| crystal | symmetry | method | theoretical band gap E_g [eV] |
|---|---|---|---|
| WAg2Se4 | #121 | HSE06 | 1.69 |